Simulation summary

compound	space group	method	result	expt.
Ba16MnZr7O32	P4/mmm	r2SCAN0	density 6.15 g/cm³; energy above competing phases 7 meV/atom	-
ScPt2In	Fm-3m	r2SCAN+rVV10	density 13.18 g/cm³; energy above competing phases 16 meV/atom; cohesive energy 5.78 eV/atom; states at Fermi level 0.42 per eV per atom	-
AlCa48Ge7O64	Fm-3m, cubic	r2SCAN	density 3.48 g/cm³; energy above competing phases 78 meV/atom; cohesive energy 5.57 eV/atom; states at Fermi level 0.20 per eV per atom	-
ordered ZnSe0.25S0.75	P-43m, cubic	r2SCAN+rVV10	density 4.51 g/cm³; energy above competing phases 8 meV/atom; cohesive energy 3.26 eV/atom	-
ZrAs	P213	r2SCAN	density 7.16 g/cm³; cohesive energy 5.37 eV/atom; states at Fermi level 0.411 per eV per atom	-
Bi2Sc3Te	C2/m, monoclinic	r2SCAN+rVV10	density 7.17 g/cm³; energy above competing phases 20 meV/atom; cohesive energy 4.39 eV/atom; states at Fermi level 0.39 per eV per atom	-
As4Se4	P21/c, monoclinic	r2SCAN+rVV10	density 4.75 g/cm³; energy above competing phases 5 meV/atom; cohesive energy 2.99 eV/atom	density = 4.811 g/cm³ (monoclinic)
AlY4Se2	R-3m, rhombohedral	r2SCAN	density 4.83 g/cm³; energy above competing phases 100 meV/atom; cohesive energy 4.81 eV/atom; states at Fermi level 0.36 per eV per atom	-
Ba3AgCr4P8O32	P1, triclinic	r2SCAN+U	density 3.93 g/cm³; energy above competing phases 40 meV/atom; states at Fermi level 0.13 per eV per atom	-
Hf8NiZn7F48	R-3, rhombohedral	PBE0	density 4.54 g/cm³; energy above competing phases 0 meV/atom	-
BiGaS3	Ama2	r2SCAN+rVV10	density 4.87 g/cm³; energy above competing phases 43 meV/atom; cohesive energy 3.55 eV/atom	-
CuPdSe2	Pmna	r2SCAN	density 6.36 g/cm³; energy above competing phases 35 meV/atom; cohesive energy 3.52 eV/atom; states at Fermi level 0.29 per eV per atom	-